fluorinated wurtzite ZnO(10-10) (F coverage 11.9 nm⁻²), surface Zn atom (bonded to 3 F and O, and to O of the adsorbate; 1.3 Å below the adsorbate-free surface's top heavy atom) beside reacted hexafluoroacetylacetone (enol) (split into C5HF6O2 (on Zn) and H (on O)), 0.75 nm⁻² coverage / PBEsol ΔSCF on r2SCAN+rVV10 geometries (remark: its lab check passed, but had no case like this; the surface is metastable, as it has a lower form; its calibration, in a metal, may not carry over; other products may be lower) / core-level Zn 2p3/2 binding energy (from the vacuum level of the adsorbate-free surface, calibrated to one measured line): 1028.03 eV